Compound & Space group & Method & Enthalpy of mixing ΔH$_{mix}$ from the C2/m end members HfO$_2$ and TiO$_2$ [meV atom⁻¹] \\
\hline
HfTi$_2$O$_6$ & C2 & LDA+U & 12.03 \\